DFT results

When SbS2 (C2, #5) (using the AsS2 cell parameters) is calculated with DSH, the calculated minimum direct energy gap is 1.723 eV.